[DFT-LDA] monoclinic (P21/c) Hf0.5Zr0.5O2 with Mg on 3.12% of the cation sites and compensating vacancies on 1.56% of the O sites, clamped to the polar phase's (111) plane at +1% biaxial strain, in its own lowest orientation, one quasi-random Zr16Hf15MgO63 cell (remark: not checked against measurements): total energy relative to the ferroelectric orthorhombic (Pca2_1) film = 23.0 meV per formula unit
[r2SCAN+rVV10] α-cristobalite SiO2(101) with 4.9 NH2 per nm², gain peak (mostly the antisymmetric N-H stretch of NH2 bonded to Si; the lower in wavenumber of 2 such) in the infrared difference spectrum (after less before, reacting groups only, field normal to the surface, 20 cm-1 line width) of the step N-H* + HfCl4 → N-HfCl3* + HCl, 1.6 nm² cell (remark: such values missed their lab check in r2SCAN+rVV10; one of several forms of this termination; the product may have lower forms): harmonic wavenumber = 3556 cm⁻¹
[LAK on r2SCAN geometries] amorphous InGaZnO4 of low density (5.53 g/cm³), O atom (bonded to 2 In and 1 Ga; 3.48 Å from the defect) at interstitial H (charge -1; as H on metal; nearest metals In at 1.8 Å, In at 2.0 Å, In at 3.3 Å, Zn at 3.4 Å and Ga at 3.4 Å) (remark: such values missed their lab check; a learned potential made the glass; usually not the lowest form at this charge): ¹⁷O quadrupolar coupling constant C_Q = 4.50 MHz
[r2SCAN+rVV10] bilayer of WSSe (S-W-Se from the bottom) on MoSSe (Se-Mo-S from the bottom) with its upper layer shifted 1/6 of the cell's long diagonal from AbA AbA stacking, sites lettered from the bottom, anions in capitals, strained to a common lattice, AbA BcB is at 1/3 (remark: not checked against measurements): energy relative to AbA BcB stacking = 46.01 meV per unit cell, spacing of the atomic planes bounding the van der Waals gap = 3.446 angstrom, potential step (top vacuum minus bottom vacuum) = -11.4 mV